A (11-20) slab of Hf2PtNiSi2 [R3m] (10.4 Å thin film) was studied in HSE12s (remark: doubtful: it includes the strain energy of another functional's geometry), where its E_surf equals 2.36 J/m2.

V2FePt3 [Cmmm] was studied in PET-OMat-S (machine-learned potential) (remark: not the ground state; without LO-TO splitting), where its highest Γ-point phonon frequency equals 226 1/cm.

SrTaNO2 [Pmc21] was studied in MACE-MPA-0 (machine-learned potential), where its V/N equals 13.6 A^3/atom.

A (010) slab of NbRh [P21/m] (9.1 Å thin film) was studied in HSE03 (remark: doubtful: it includes the strain energy of another functional's geometry), where its E_surf equals 2.51 J/m2.